According to LAK on r²SCAN geometries, an In atom (with a share of the trapped electrons; neighbours O at 2.17, 2.22, 2.28 and 2.42 Å; nearest metal Zn at 2.64 Å; 1.41 Å from the defect) at an O vacancy (charge 0; the missing O was bonded to 2 In and 2 Zn; nearest metals In at 1.4 Å, Zn at 2.0 Å, Zn at 2.0 Å, Zn at 3.3 Å and Ga at 3.3 Å) in a-InGaZnO4 (cooling rate 270 K/ps) (remark: such values missed their lab check, which had only other elements; a learned potential made the glass; the structure isn't a minimum in HSE06; includes a lasting rearrangement of the glass; the sign means little, as η is near 1) has a ¹¹⁵In NMR quadrupolar coupling parameter C_Q of 174 MHz and an EFG asymmetry parameter η of 0.92.
According to HSE06 on r²SCAN geometries, an In atom (bonded to 6 O; 3.85 Å from the defect) at interstitial H (charge -1; as a hydroxyl; nearest metals Zn at 2.4 Å, Ga at 2.5 Å, In at 2.7 Å, In at 2.7 Å and In at 2.7 Å) in a-InGaZnO (In:Ga:Zn = 2:1:3) (remark: such values missed their lab check, which had only other elements; a learned potential made the glass; metals trap two of the electrons, and in HSE06 such forms are almost never as stable as charge +1; includes a lasting rearrangement of the glass; the sign means little, as η is near 1) has a ¹¹⁵In NMR quadrupolar coupling parameter C_Q of 194 MHz.